Simulation summary

Q: What does r2SCAN-L give for In5AsP3Sb (space group P1) (remark: doubtful: it includes the strain energy of another functional's geometry)?
A: The ΔE_mix vs. I-4 In5As4Sb and I-4 In5P4Sb is 0.878 meV atom⁻¹.